DFT results

| Crystal | Case | Method | Remark | Result |
|---|---|---|---|---|
| Mo(110) with a (2×1) array of threefold-coordinated O adatoms at a coverage of 0.5 ML | reaction RuO4 → RuO3* + O*, 1.12 nm² surface unit cell | r²SCAN+rVV10 | this method missed its lab check on barriers; a higher saddle may lie on the way; other bonds change too | transition-state energy relative to the separated reactants -6.77 eV |
| Ru(0001) (clean surface) | reaction AlMe3 → C3H8Al* + H* (by C-H scission; AlMe3 = trimethylaluminium) at a full inhibitor layer of butanethiol (bound by BuSH → C4H9S* + ½ H2; 5.7 per nm²), 1.57 nm² surface unit cell | rev-vdW-DF2//r²SCAN+rVV10 | not checked against measurements; a higher saddle may lie on the way; other bonds change too; the inhibitors move aside, over an unknown barrier; the top may be a constrained point on the way into the layer | transition-state energy relative to the separated reactants 2.42 eV; inhibitor-induced shift in transition-state energy (inhibited minus uninhibited surface, each at its best site) 3.71 eV |
| bare W(110) | reaction HfCp2Me2 → Hf(C5H5)2Me* + Me* (HfCp2Me2 = bis(cyclopentadienyl)dimethylhafnium) at a full inhibitor layer of trimethoxy(propyl)silane (bound by Si(nPr)(OMe)3 → SiC5H13O2* + CH2O* + ½ H2; 2.0 per nm²), 1.48 nm² cell | optB88-vdW//r²SCAN+rVV10 | not checked against measurements; an unconfirmed saddle; the inhibitors move aside, over an unknown barrier | transition-state energy relative to the separated reactants 0.85 eV; Ea from the adsorbed state 1.87 eV; inhibitor-induced shift in transition-state energy (inhibited minus uninhibited surface, each at its best site) 2.41 eV |
| amorphous Si3N4 film surface with NH2 and NH site densities of 4.3 and 4.3 nm⁻², respectively | reaction RuO4 → RuO4* (in which the surface's Si-N bond parts) at a full inhibitor layer of butanoic acid (bound by nPrCOOH + NH2* → C4H7O2* + NH3; 4.3 per nm²), less one molecule per cell,, 1.16 nm² surface unit cell | optB88-vdW//r²SCAN+rVV10 | not checked against measurements; from a constrained structure, not a true saddle; its edge-sharing tetrahedra may be unusually reactive; one patch of a glass that a learned potential made; other bonds change too; the slab has a lower form | transition-state energy relative to the separated reactants 4.03 eV; Ea from the adsorbed state 4.58 eV; inhibitor-induced shift in transition-state energy (inhibited minus uninhibited surface, each at its best site) 3.84 eV |
| SiOCH model surface of methylated a-SiO2 (2.8 Si-CH3/nm², 1.4 OH/nm²) | reaction O-H* + Hf(NMe2)4 → O-Hf(NMe2)3* + HNMe2 (Hf(NMe2)4 = tetrakis(dimethylamido)hafnium) at a full inhibitor layer of butylphosphonic acid (bound by BuPO3H2 + OH* → PC4H10O3* + H2O; 0.7 per nm²), 1.45 nm² surface unit cell | r²SCAN+rVV10 | not checked against measurements; one patch of a glass that a learned potential made; the slab may have a lower form; the top may be a constrained point on the way into the layer | transition-state energy relative to the separated reactants -0.36 eV |
| Si52N56H16 model of Si-rich a-SiN:H with 13% hydrogen content | reaction Si-Si + HF → Si-F + H-Si of one molecule with one Si-Si bond, at one 2.56 Å bond picked for a low transition state, with the attacked Si bonded to 1 H, 2 N and 1 Si, and the leaving Si to 1 N and 3 Si at angles of 89°, 118° and 126° to the bond | r²SCAN+rVV10 | barely checked against measurements; the glass is a bond-switching model; other bonds change too; probably about 0.2 eV too low, to judge by coupled cluster on molecules; the highest of 4 saddles; a higher saddle may lie on the way | reaction barrier measured from the free molecule and the empty glass 0.22 eV; reaction barrier measured from the molecule's most stable state beside the bond 0.95 eV |
| Cu(111) (clean surface) | reaction [C4H9S]* + Zr(NMe2)4 → NMe2* + [C4H9S]Zr(NMe2)3 (Zr(NMe2)4 = tetrakis(dimethylamido)zirconium) at a full inhibitor layer of butanethiol (bound by BuSH → C4H9S* + ½ H2; 6.1 per nm²), less one molecule per cell,, 1.48 nm² surface unit cell | optB88-vdW//r²SCAN+rVV10 | not checked against measurements; a higher saddle may lie on the way; a surface atom is drawn up, over an unknown barrier; an inhibitor lifts off the surface, over an unknown barrier; from a constrained structure, not a true saddle; the true top may be higher | transition-state energy relative to the separated reactants 1.47 eV; Ea from the adsorbed state 2.39 eV |
| amorphous HfO2 with 6.7 OH per nm², carrying the product of O-H* + RuCp2 → O-Ru(C5H5)* + CpH | reaction Ru(C5H5)* + H2 → RuH(C5H5)* + H* (with that H on an atom that held the fragment), 1.19 nm² cell | optB88-vdW//r²SCAN+rVV10 | not checked against measurements; one patch of a glass that a learned potential made | transition-state energy relative to the separated reactants 0.64 eV; ΔE_rxn (separated reactants → adsorbed products) 0.60 eV |
| non-crystalline SiCN hydrogenated to 39 at.% H (cell formula Si36N22C28H54) | reaction Si-N + H2S → Si-SH + H-N of one molecule with one Si-N bond, one scissile bond of 1.79 Å chosen for a low-energy product, 4 N around the attacked Si, 3 Si around the leaving N at 112° and 127° to the scissile bond | rev-vdW-DF2 on r²SCAN+rVV10 geometries | barely checked against measurements; the glass is a bond-switching model; probably about 0.2 eV too low, to judge by coupled cluster on molecules | reaction barrier measured from the free molecule and the empty glass 3.86 eV; reaction barrier measured from the molecule's most stable state beside the bond 4.25 eV |
| hydroxylated monoclinic ZrO2(-111) with 4.5 bridging OH nm⁻² | reaction O-[C5H13O2Si]* + Hf(NMe2)4 → O-Hf(NMe2)3* + [C5H13O2Si]NMe2* (Hf(NMe2)4 = tetrakis(dimethylamido)hafnium) at a full inhibitor layer of trimethoxy(propyl)silane (bound by Si(nPr)(OMe)3 + H* → SiC5H13O2* + CH4O; 2.3 per nm²), less one molecule per cell,, 1.33 nm² surface unit cell | r²SCAN+rVV10 | not checked against measurements; from a constrained structure, not a true saddle; the true top may be higher | transition-state energy relative to the separated reactants 0.37 eV; Ea from the adsorbed state 2.74 eV |
| a-Al2O3 (7.2 OH/nm²) | reaction WF6 → WF5* + F* at a full inhibitor layer of acetic acid (bound by AcOH + OH* → C2H3O2* + H2O; 5.4 per nm²), 1.11 nm² surface unit cell | ωB97M-V//r²SCAN+rVV10 | not checked against measurements; from a constrained structure, not a true saddle; one patch of a glass that a learned potential made; the reference layer relaxed to a lower form; the slab has a lower form | transition-state energy relative to the separated reactants 1.43 eV; Ea from the adsorbed state 1.93 eV; inhibitor-induced shift in transition-state energy (inhibited minus uninhibited surface, each at its best site) 2.98 eV |
| Cu2O(100) model of the Cu native oxide, with 5.6 bridging OH sites per nm² | reaction O-H* + Ru(tmm)(CO)3 → O-Ru(CO)3(tmm·H)* (Ru(tmm)(CO)3 = tricarbonyl(trimethylenemethane)ruthenium) at a full inhibitor layer of aniline (bound by aniline + OH* → C6H6N* + H2O; 4.2 per nm²), 1.43 nm² surface unit cell | rev-vdW-DF2//r²SCAN+rVV10 | not checked against measurements; from a constrained structure, not a true saddle | transition-state energy relative to the separated reactants 3.86 eV; Ea from the adsorbed state 4.30 eV; inhibitor-induced shift in transition-state energy (inhibited minus uninhibited surface, each at its best site) 3.47 eV |
| a-Ta2O5 (4.7 OH/nm²) | reaction O-H* + MoO2Cl2 → O-MoO2Cl* + HCl at a full inhibitor layer of butanethiol (bound by BuSH + OH* → C4H9S* + H2O; 3.1 per nm²), less one molecule per cell,, 1.27 nm² surface unit cell | rev-vdW-DF2//r²SCAN+rVV10 | not checked against measurements; an unconfirmed saddle; one patch of a glass that a learned potential made; the slab has a lower form | transition-state energy relative to the separated reactants -0.21 eV; Ea from the adsorbed state 0.52 eV; inhibitor-induced shift in transition-state energy (inhibited minus uninhibited surface, each at its best site) 0.93 eV |
| bare C54-phase TiSi2(001) | reaction [C5H7O2]* + Hf(NMe2)4 → NMe2* + [C5H7O2]Hf(NMe2)3* (Hf(NMe2)4 = tetrakis(dimethylamido)hafnium) at a full inhibitor layer of acetylacetone (enol) (bound by Hacac → C5H7O2* + H*; 2.6 per nm²), 1.57 nm² surface unit cell | r²SCAN+rVV10 | not checked against measurements; from a constrained structure, not a true saddle; the slab has a lower form | transition-state energy relative to the separated reactants 1.25 eV; Ea from the adsorbed state 1.86 eV |
| organosilicate glass (SiCOH) with two methyl groups to three Si (modelled as Si27C18O45H54) | reaction Si-CH3 + H2S → Si-SH + CH4 of one molecule with one Si-CH3 bond, at one 1.83 Å bond picked as typical, with the attacked Si bonded to 3 O and 1 C, and the leaving C to 3 H and 1 Si at angles of 109°, 110° and 113° to the bond | r²SCAN on r²SCAN+rVV10 geometries | barely checked against measurements; the glass is a bond-switching model; other bonds change too; probably about 0.2 eV too low, to judge by coupled cluster on molecules | reaction barrier measured from the free molecule and the empty glass 2.46 eV; reaction barrier measured from the molecule's most stable state beside the bond 2.60 eV |
| a-SiOCN containing 11 at.% H (Si40O40N18C10H14 cell) | reaction Si-O + HF → Si-F + H-O of one molecule with one Si-O bond, on average for 3 bonds taken as representative | PBE0-D3(BJ) on r²SCAN+rVV10 geometries | barely checked against measurements; the glass is a bond-switching model; probably about 0.2 eV too low, to judge by coupled cluster on molecules; at some sites the attacked bond doesn't fully break; at some sites a higher saddle may lie on the way | reaction barrier measured from the free molecule and the empty glass 1.28 eV; reaction barrier measured from the molecule's most stable state beside the bond 1.79 eV |
| bare (100) face of TiN | reaction TiCl4 → TiCl3* + Cl* at a full inhibitor layer of acetylacetone (enol) (bound by Hacac → C5H7O2* + ½ H2; 3.4 per nm²), less one molecule per cell,, 1.78 nm² surface unit cell | rev-vdW-DF2//r²SCAN+rVV10 | not checked against measurements; from a constrained structure, not a true saddle; the top may be a constrained point on the way into the layer | transition-state energy relative to the separated reactants -0.49 eV; inhibitor-induced shift in transition-state energy (inhibited minus uninhibited surface, each at its best site) 2.12 eV |
| Co(0001) (clean surface) | reaction Ru(tmm)(CO)3 → C7H5O3Ru* + H* (by C-H scission; Ru(tmm)(CO)3 = tricarbonyl(trimethylenemethane)ruthenium) at a full inhibitor layer of acetic acid (bound by AcOH → C2H3O2* + ½ H2; 6.8 per nm²), 1.47 nm² surface unit cell | optB88-vdW//r²SCAN+rVV10 | not checked against measurements; an unconfirmed saddle; the inhibitors move aside, over an unknown barrier | transition-state energy relative to the separated reactants 2.53 eV; Ea from the adsorbed state 3.11 eV; inhibitor-induced shift in transition-state energy (inhibited minus uninhibited surface, each at its best site) 4.50 eV |
| hydrogenated a-Si containing 10 atomic percent hydrogen (represented by H12Si108) | reaction Si-H + H2 → Si-H + H2 of one molecule with one Si-H bond, on average for 3 bonds taken as representative | r²SCAN on r²SCAN+rVV10 geometries | barely checked against measurements; a learned potential made the glass; some cells of the glass have a lower form; probably about 0.2 eV too low, to judge by coupled cluster on molecules | reaction barrier measured from the free molecule and the empty glass 2.56 eV |
| Si44N62H26 model of a-SiN:H with 20% hydrogen content | reaction Si-N + H2O → Si-OH + H-N of one molecule with one Si-N bond, one 1.74 Å bond, chosen for its low-lying saddle point, between the attacked Si (bonded to 4 N) and the leaving N (bonded to 1 H and 2 Si, at 115° and 124° to the bond) | rev-vdW-DF2 on r²SCAN+rVV10 geometries | barely checked against measurements; the glass is a bond-switching model; probably about 0.2 eV too low, to judge by coupled cluster on molecules; the attacked bond doesn't fully break | reaction barrier measured from the free molecule and the empty glass 0.28 eV |
| amorphous Si2N2O | reaction Si-O + H2O → Si-OH + H-O of one molecule with one Si-O bond, at one 1.63 Å bond picked for a low transition state, with the attacked Si bonded to 3 O and 1 N, and the leaving O to 2 Si at an angle of 122° to the bond | rev-vdW-DF2 on r²SCAN+rVV10 geometries | barely checked against measurements; a learned potential made the glass; probably about 0.2 eV too low, to judge by coupled cluster on molecules; the attacked bond doesn't fully break | reaction barrier measured from the free molecule and the empty glass 0.13 eV; reaction barrier measured from the molecule's most stable state beside the bond 0.72 eV |
| hydrogenated amorphous silicon carbonitride (SiCN:H) with 21% H (modelled as Si46N32C26H28) | reaction Si-C + H2O → Si-OH + H-C of one molecule with one Si-C bond, at one 1.92 Å bond picked for a low transition state, with the attacked Si bonded to 2 N and 2 C, and the leaving C to 1 H and 3 Si at angles of 84°, 111° and 113° to the bond | rev-vdW-DF2 on r²SCAN+rVV10 geometries | barely checked against measurements; the glass is a bond-switching model; other bonds change too; this glass's gap and easiest reactions may be those of defects; probably about 0.2 eV too low, to judge by coupled cluster on molecules; the highest of 2 saddles; a higher saddle may lie on the way; counted from a lower form of the glass | reaction barrier measured from the free molecule and the empty glass 0.62 eV |